Computed values

According to r²SCAN+rVV10, single Hf adatom on a free-standing pristine 1T-PtS2 monolayer (where it lands, in a periodic sheet of 48 atoms) has an absolute HOMO level on the vacuum scale, atom side of -5.28 eV and a LUMO energy relative to the vacuum level on the atom's side of -4.63 eV. At the r²SCAN+rVV10 level, a single Al adatom on free-standing monolayer h-BN with an H-terminated six-atom ring vacancy (6 rim atoms, one H each) (where it lands, in a periodic sheet of 72 atoms) shows an absolute HOMO level on the vacuum scale, atom side of -3.85 eV and a LUMO energy relative to the vacuum level on the atom's side of -2.42 eV. At the r²SCAN+rVV10 level, one W atom on free-standing monolayer h-BN with a four-atom hole (one N and its three neighbours) whose 6 rim atoms each carry one H (where it lands, in a periodic sheet of 74 atoms) shows an absolute HOMO level on the vacuum scale, atom side of -4.42 eV and a LUMO energy relative to the vacuum level on the atom's side of -2.32 eV. According to r²SCAN+rVV10, one Co atom on free-standing monolayer h-BN with a six-atom hole (one ring) whose 6 rim atoms each carry one H (where it lands, in a periodic sheet of 72 atoms) has an absolute HOMO level on the vacuum scale, atom side of -4.07 eV and a LUMO energy relative to the vacuum level on the atom's side of -2.42 eV. According to r²SCAN+rVV10, isolated K atom on a suspended pristine 1H-WSe2 monolayer (where it lands, in a periodic sheet of 81 atoms) (remark: the spin state depends on the k-mesh) has an absolute HOMO level on the vacuum scale, atom side of -2.73 eV and a LUMO energy relative to the vacuum level on the atom's side of -2.66 eV. According to HSE06+rVV10 on r²SCAN+rVV10 geometries, Ni single atom on free-standing 1L 1H-MoS2 with an opposite-face S divacancy at minimum separation, at 6% biaxial tensile strain (where it lands, in a periodic sheet of 79 atoms) has an absolute HOMO level on the vacuum scale, atom side of -6.14 eV and a LUMO energy relative to the vacuum level on the atom's side of -5.45 eV. According to r²SCAN+rVV10, one Mo atom on free-standing monolayer h-BN with a single N vacancy (where it lands from above, in a periodic sheet of 71 atoms) has an absolute HOMO level on the vacuum scale, atom side of -4.41 eV and a LUMO energy relative to the vacuum level on the atom's side of -2.68 eV. At the HSE06+rVV10 on r²SCAN+rVV10 geometries level, one Cs atom on free-standing pristine monolayer 1T-HfS2 (where it lands, in a periodic sheet of 48 atoms) (remark: the spin state depends on the k-mesh) shows an absolute HOMO level on the vacuum scale, atom side of -3.73 eV and a LUMO energy relative to the vacuum level on the atom's side of -3.49 eV.